Computed values

We ran transition-state theory on HSE06-D3(BJ)//r2SCAN+rVV10 on the reaction Ru(chd)(CO)2* + H2 → RuH(CO)2(chd·H)* (and then RuC8H10O2 leaves to the gas) on methylated amorphous SiO2 (a model of SiOCH), with 2.8 Si-CH3 and 1.4 OH per nm², carrying the product of Ru(chd)(CO)3 → Ru(chd)(CO)2* + CO (1.45 nm² cell, gas at 10 Pa) (remark: not checked against measurements; an upper limit; one patch of a glass that a learned potential made; the slab may have a lower form) and found that its lg(r_net / s⁻¹) per site, competing pathways excluded, T = 150 °C is -0.6, its lg(r_net / s⁻¹) per site, competing pathways excluded, T = 250 °C is 0.0, its lg(r_net / s⁻¹) per site, competing pathways excluded, T = 350 °C is 0.4 and its lg(r_net / s⁻¹) per site, competing pathways excluded, T = 450 °C is 0.7.
When the reaction [C5HF6O2]* + HfCp(NMe2)3 → NMe2* + [C5HF6O2]Hf(C5H5)(NMe2)2* (HfCp(NMe2)3 = (cyclopentadienyl)tris(dimethylamido)hafnium) at a full inhibitor layer of hexafluoroacetylacetone (enol) (bound by Hhfac → C5HO2F6* + ½ H2; 2.5 per nm²) on clean Ru(0001) (1.57 nm² cell, gas at 10 Pa) is calculated with transition-state theory on rev-vdW-DF2//r2SCAN+rVV10 (remark: not checked against measurements; from a constrained structure, not a true saddle; the final products' energy is unknown; with estimated vibrations), the lg(r_net / s⁻¹) per site, competing pathways excluded, T = 150 °C is -47.4, the lg(r_net / s⁻¹) per site, competing pathways excluded, T = 250 °C is -39.7 and the lg(r_net / s⁻¹) per site, competing pathways excluded, T = 350 °C is -34.4.
We ran transition-state theory on r2SCAN+rVV10 on the reaction Mo(NtBu)2(NMe2)2 → Mo(NtBu)(NMe2)2* + NtBu* (Mo(NtBu)2(NMe2)2 = bis(tert-butylimido)bis(dimethylamido)molybdenum) at a full inhibitor layer of ethanol (bound by EtOH → C2H5O* + ½ H2; 6.7 per nm²) on clean W(110) (1.48 nm² cell, gas at 10 Pa) (remark: not checked against measurements; a structure isn't fully relaxed; from a constrained structure, not a true saddle; its electronic state is in doubt; the final products' energy is unknown; the inhibitors move aside, over an unknown barrier; with estimated vibrations) and found that its lg(r_net / s⁻¹) per site, competing pathways excluded, T = 150 °C is -89.8, its lg(r_net / s⁻¹) per site, competing pathways excluded, T = 250 °C is -73.9 and its lg(r_net / s⁻¹) per site, competing pathways excluded, T = 350 °C is -63.1.
When the reaction Cl* + BuSH → SBu* + HCl (BuSH = butanethiol) on β-Si₃N₄(0001) slab with surface densities of 6.0 nm⁻² for Cl and 6.0 nm⁻² for NH (1.50 nm² cell, gas at 10 Pa) is calculated with transition-state theory on ωB97M-V//r2SCAN+rVV10 (remark: r2SCAN+rVV10 missed its lab check on sticking probabilities), the lg(r_net / s⁻¹) per site, competing pathways excluded, T = 150 °C is -21.9, the lg(r_net / s⁻¹) per site, competing pathways excluded, T = 250 °C is -18.0, the lg(r_net / s⁻¹) per site, competing pathways excluded, T = 350 °C is -15.4 and the lg(r_net / s⁻¹) per site, competing pathways excluded, T = 450 °C is -13.4.
We ran transition-state theory on HSE06-D3(BJ)//r2SCAN+rVV10 on the reaction O-H* + HfCpCl3 → O-HfCl3* + CpH (HfCpCl3 = trichloro(cyclopentadienyl)hafnium) at a full inhibitor layer of (dimethylamino)trimethylsilane (bound by SiMe3(NMe2) + H* → SiC3H9* + C2H7N; 2.5 per nm²), less one molecule per cell, on amorphous HfO₂ with 6.7×10¹⁴ OH/cm² (1.19 nm² cell, gas at 10 Pa) (remark: not checked against measurements; one patch of a glass that a learned potential made; with estimated vibrations) and found that its lg(r_net / s⁻¹) per site, competing pathways excluded, T = 150 °C is -1.5, its lg(r_net / s⁻¹) per site, competing pathways excluded, T = 250 °C is 0.2 and its lg(r_net / s⁻¹) per site, competing pathways excluded, T = 350 °C is -0.2.
When the reaction O-H* + Mo(NMe2)4 → O-Mo(NMe2)3* + HNMe2 (Mo(NMe2)4 = tetrakis(dimethylamido)molybdenum) at a full inhibitor layer of aniline (bound by aniline + OH* → C6H6N* + H2O; 4.5 per nm²) on amorphous Al₂O₃ with 7.2×10¹⁴ OH/cm² (1.11 nm² cell, gas at 10 Pa) is calculated with transition-state theory on HSE06-D3(BJ)//r2SCAN+rVV10 (remark: not checked against measurements; from a constrained structure, not a true saddle; its electronic state is in doubt; one patch of a glass that a learned potential made; other bonds change too; the final products' energy is unknown; the slab has a lower form; with estimated vibrations), the lg(r_net / s⁻¹) per site, competing pathways excluded, T = 150 °C is -132.4, the lg(r_net / s⁻¹) per site, competing pathways excluded, T = 250 °C is -108.1 and the lg(r_net / s⁻¹) per site, competing pathways excluded, T = 350 °C is -91.6.